Calculated properties

Formula; Space group; Case; Theory; Remark; Result
the aqueous cleavage of the Si-O bond of Si(OH)3-OTi(OH)3 (a cluster model of a silicate of Ti) by water (helped by H3PO4); -; 3 further explicit waters, etchant at 1 mol/L, associative path; ωB97M-V/SMD//B3LYP-D4; "this method missed its lab check; includes the metal's uptake of water; the metal may hold too few waters; forms with a further bridge, which can be much lower, were left out"; electronic energy of the product complex relative to the separated reactants -41.0 kJ/mol
free-standing (100) film of 7 cation layers cut from body-centred tetragonal (P42/mnm) AlN; -; indexing cell: 5.3 × 5.3 × 3.1 Å, adsorbates: none; r2SCAN+rVV10; not checked against measurements; "surface energy (mean of both faces) 1.94 J/m²; energy relative to the bulk wurtzite (P63mc) phase 353.8 meV per cation; energy of the crystal that it was cut from relative to the bulk wurtzite (P63mc) phase 71.5 meV per cation; magnitude of the difference between its faces' vacuum levels 0.00 eV"
amorphous Al2O3 with 7.2×10¹⁴ OH/cm²; -; "tetrakis(dimethylamido)molybdenum adsorbed on a full inhibitor layer of acetylacetone (enol) (bound by Hacac + OH* → C5H7O2* + H2O; 3.6 per nm²), 1.11 nm² periodic slab model"; transition-state theory on HSE06-D3(BJ)//r2SCAN+rVV10; "not checked against measurements; one patch of a glass that a learned potential made; the slab has a lower form; with estimated vibrations"; log10 of the rate constant of molecular desorption in s⁻¹ (150 °C) 11.7
Al–Ce co-doped polar o-phase HfO2 (Pca2_1) with Al on 12.5% and Ce on 6.25% of cation sites, compensated by vacancies on 3.12% of O sites; -; no applied stress, random alloy modelled by one Hf26Al4Ce2O62 SQS, single-domain, axis convention: 1 the longest axis, 3 parallel to P on the fluorite-referenced branch; DFT-LDA; "not checked against measurements; uncertain, as one strain is very soft"; "piezoelectric constant d33 -7.2 pm/V; piezoelectric constant d31 1.0 pm/V; piezoelectric constant d32 -2.6 pm/V; piezoelectric constant d15 2.6 pm/V; piezoelectric constant d24 10.7 pm/V"
amorphous mixed oxide of indium, gallium and zinc in the atomic proportions 1:4:1; -; Ga atom (bonded to 4 O at 1.80 to 1.94 Å), non-defective cell, melt-quench realization 2; r2SCAN with semicore states; "such values missed their lab check; a learned potential made the glass; the sign means little, as η is near 1"; quadrupole coupling C_Q of ⁷¹Ga 24.9 MHz
reaction 5 Nb(CH3O)5(g) + 3 SiHCl3(g) → Nb5Si3(s) + 25 CO(g) + 69/2 H2(g) + 9 HCl(g); -; -; RPBE//rev-vdW-DF2; this method missed its lab check, putting depositions too far uphill; "electronic reaction energy 50.11 eV; reaction free energy with each gas at 1 bar (200 °C) 3.05 eV; reaction free energy with each gas at 1 bar (300 °C) -4.82 eV; reaction free energy with each gas at 1 bar (400 °C) -12.72 eV"
4H-SiC(0001) with each outermost Si atom capped by a single OH; -; reaction O-H* + MoOCl4 → O-MoCl4(OH)*, 0.98 nm² periodic slab model; r2SCAN+rVV10; "not checked against measurements; on the hexagonally stacked one of this polytype's two terraces"; reaction energy (from the separated reactants to the adsorbed products) 0.69 eV
antipolar Pbca-ZrO2 with 6.25% of the host cations replaced by bismuth and 1.56% of the oxygen sites left vacant to compensate; -; fully relaxed, single Zr30Bi2O63 SQS; r2SCAN+rVV10; -; "mean Bader charge of Bi 1.99 e; mean Bader charge of Zr 2.69 e; mean Bader charge of O -1.34 e"
H3PO4-mediated Si–O bond scission in aqueous Si(OH)3-OGa(OH)2(H2O) (a molecular model of gallium silicate); -; 3 extra explicit H2O, [etchant] = 1 M, associative pathway; r2SCAN-D4/SMD//B3LYP-D4; "this method missed its lab check; includes the metal's uptake of water; the metal may hold too few waters; forms with a further bridge, which can be much lower, were left out"; "Gibbs energy of the reactant complex relative to the separated reactants (25 °C) -31.3 kJ/mol; Gibbs energy of the first transition state relative to the separated reactants (Si-O forms and 2 H transfers, 25 °C) 23.6 kJ/mol; Gibbs energy of the intermediate relative to the separated reactants (adduct, 25 °C) 19.3 kJ/mol; Gibbs energy of the product complex relative to the separated reactants (25 °C) -18.3 kJ/mol"
gas-phase ion-pair formation e⁻ + PH2Me → PHMe⁺ + H⁻ + e⁻; -; -; r2SCAN-D4//ωB97X-D3(BJ); not checked against measurements; thermochemical threshold energy at 0 K 11.49 eV
diffusion of the Si self-interstitial along the metastable form of the coincidence interface of C54 TiSi2(001) with N-terminated wurtzite AlN(000-1); -; coincidence cell of 4:9 surface cells, in-plane misorientation 0.1°, AlN slab strained by 2.5% and 1.9%, a axis shortest and c axis longest; RPBE; "the same calculation in r2SCAN missed its lab check; an idealized interface; the defect's lowest form includes an antisite, and might come apart; the clean interface may be only metastable"; segregation energy from the same defect in bulk TiSi2 (negative if bound) -2.14 eV
reaction RhCp(CO)2* → Rh(cyclo[CCHCHCHCH])(CO)2* + H* on Rh(111) precovered with 5.7 CO per nm²; -; periodic surface cell of 1.57 square nanometres; rev-vdW-DF2; this method puts whole depositions too far uphill; reaction energy (each species adsorbed separately) -0.47 eV
CoSi; P213; random distribution of Si on the Co sublattice, 12% of Co sites, equivalent to 6.2 per 100 total lattice sites; DFT (PBEsol); not fully relaxed; "density 6.28 g/cm³; volume change from the perfect crystal with as many sites (uncertain by 0.5 points or more) 4.2 %"
gas-phase reaction WOCl4 + H2 → W(O)HCl3 + HCl; -; -; transition-state theory on CCSD(T)//PBE0-D3(BJ); not checked against measurements; "log10 of the rate per molecule in s⁻¹ under 100 Pa of the co-reactant (200 °C) -13.0; log10 of the rate per molecule in s⁻¹ under 100 Pa of the co-reactant (300 °C) -10.0; log10 of the rate per molecule in s⁻¹ under 100 Pa of the co-reactant (400 °C) -7.9"
polar orthorhombic (Pca21) ZrO2 with Lu on 6.25% of the cation sites and Ta on 6.25% of the cation sites; -; fully relaxed, single Zr28Lu2Ta2O64 SQS; r2SCAN+rVV10; not checked against measurements; "lattice constant a 5.268 Å; lattice constant b 5.060 Å; lattice constant c 5.083 Å"
wurtzite GaN with Ca on 33.3% of the cation sites and Nb on 16.7% of the cation sites; -; stress-free, one quasi-random Ga24Ca16Nb8N48 cell, single domain; HSE06 hybrid DFT; not checked against measurements; "elastic constant C11 154 GPa; elastic constant C12 76 GPa; elastic constant C13 71 GPa; elastic constant C33 98 GPa; elastic constant C44 43 GPa"